Computed values

MoN (space group Pnma), interstitial P, P takes a site of N and pushes that atom out, under 1 bar of P2, if no compound forms
functional: RPBE on rescaled r²SCAN geometries
remark: not checked against measurements; the defect's cell may have distorted, which slightly raises its energy; the small cell strains the interstitial, raising its energy
common logarithm of the equilibrium P-to-host atom ratio in solid solution at 100 °C: -53.6
common logarithm of the equilibrium P-to-host atom ratio in solid solution at 400 °C: -32.0
common logarithm of the equilibrium P-to-host atom ratio in solid solution at 800 °C: -21.9

cubic Mo-Al compound Mo3Al (space group Pm-3n), interstitial phosphorus, PH3/H2 atmosphere at 1 bar per gas, in the absence of compound formation
functional: RPBE on rescaled r²SCAN geometries
remark: not checked against measurements
common logarithm of the equilibrium P-to-host atom ratio in solid solution at 100 °C: -54.6
common logarithm of the equilibrium P-to-host atom ratio in solid solution at 400 °C: -29.8
common logarithm of the equilibrium P-to-host atom ratio in solid solution at 800 °C: -18.2